First-principles data

A Ga atom (bonded to 4 O; 3.73 Å from the defect) at interstitial H (charge +1; as a hydroxyl; nearest metals Zn at 2.6 Å, In at 2.6 Å, In at 2.6 Å, Zn at 3.0 Å and Ga at 3.0 Å) in amorphous In-Ga-Zn oxide (In:Ga:Zn = 2:1:1) was studied in r²SCAN (remark: such values missed their lab check; a learned potential made the glass), where its C_Q(⁷¹Ga) equals -17.6 MHz and its η (EFG) equals 0.58.
Within r2SCAN+rVV10, the etch step (*Ge)(*GeH)(*Si)Si(OH) + HF(g) + HF(g) → (*Ge)(*GeH)SiF(OH) + *SiH + HF(g) (HF breaking the Si-Si back bond, with a second HF as the proton's relay) on Si0.5Ge0.5(100) with each Si–Ge dimer capped by OH at Si and H at Ge, alternating sides along the row (at the Si that starts bonded to O at 1.66, Si at 2.36, Ge at 2.40 and Ge at 2.47 Å, whose 2.36 Å bond breaks, 1.22 nm² cell) (remark: not checked against measurements; one random arrangement of the alloy) is found to have a co-adsorption energy of the two reactant molecules (negative if bound) of -1.46 eV, a reaction energy ΔEr (free reactants → free products) of -0.94 eV, a ΔE_rxn (separated reactants → separated products, best site found) of -1.10 eV and a relative energy of the adsorbed product state (separated reactants = 0) of -1.45 eV.
the gas-phase dissociative ionization e⁻ + PI2 → PI + I⁺ + 2 e⁻ was studied in r2SCAN-D4//ωB97X-D3(BJ) (remark: not checked against measurements), where its reaction threshold energy from thermochemistry at 0 K equals 12.46 eV.
the Cu(111)/double-layer graphene coincidence interface containing Si (one solute atom per 0.66 nm², matched at 12:13 surface cells, rotated by 16.1°, graphene strained by -1.5% and -1.5%) was studied in RPBE+D4 (remark: the same calculation in r2SCAN missed its lab check; an idealized interface, with no sites tried inside the graphene), where its change in Griffith work of interfacial separation per solute atom (Rice-Wang, negative if embrittling), solute on the copper fracture surface equals -0.09 eV.
the reaction Cu(dmap)2* + O* → Cu(CH3N(CH3)CH2C(CH3)O)(dmap)* + OH* on Cu(111) (dmap: 1-dimethylamino-2-propoxide) was studied in rev-vdW-DF2, where its transition-state C–H bond length for the bond being broken equals 1.45 angstrom, its hydrogen-oxygen distance in the activated complex (bond being formed) equals 1.15 angstrom, its imaginary frequency of the transition state (magnitude, rigid slab) equals 1077 cm^-1, its total net Bader charge of the adsorbed species in the TS geometry equals -0.97 e and its zero-point energy contribution to the forward activation barrier equals -0.19 eV.
Within r²SCAN, an O atom (bonded to 3 In and 1 Zn; 3.12 Å from the defect) at interstitial H (charge -1; as a hydroxyl; nearest metals In at 2.5 Å, Ga at 2.6 Å, In at 2.8 Å, In at 2.8 Å and Zn at 2.9 Å) in amorphous InGaZnO4 of low density (5.53 g/cm³) (remark: not checked against measurements; a learned potential made the glass; it may ionize in a larger cell; metals trap two of the electrons, and in HSE06 such forms are almost never as stable as charge +1; without the cell's charged background, about 0.2 eV higher per unit of positive charge; with the core hole its sign may differ) is found to have an initial-state O 1s core-level shift (CLS) from the mean O binding energy in the defect-free film of 0.05 eV and an initial-state chemical shift of the O 1s XPS binding energy from the same atom's defect-free value of 0.05 eV.
Ag on Si's site in β-Si3N4 (space group P63/m) (in its lowest form at each charge) was studied in r²SCAN (remark: the supercell may bias an open shell's anisotropy; not checked against measurements), where its lowest principal value of the elastic dipole tensor for q = -2, EF = E_VBM (positive = expansive) equals 16.0 eV, its intermediate principal component of the defect elastic dipole in charge state -2, Fermi energy at the valence-band maximum, positive for a defect that expands the host equals 27.6 eV and its elastic dipole tensor, max. principal value (q = -2, EF at VBM, > 0 for expansion) equals 27.9 eV.
Within r2SCAN+rVV10, the Si-for-Al and C-for-N co-substitution pair at the (11-20) 180° domain wall of wurtzite-structure AlN (the armchair inversion boundary, charge 0, defect at (0.333, 0.667, 0) and (-0.333, 0.333, 0) of the non-polar parent's cell, one defect per 107 Å² of wall) is found to have a distance from C to its nearest bonded neighbor in the preferred domain of 1.78 angstrom and a net Bader charge of C in the lower-energy domain of -3.05 e.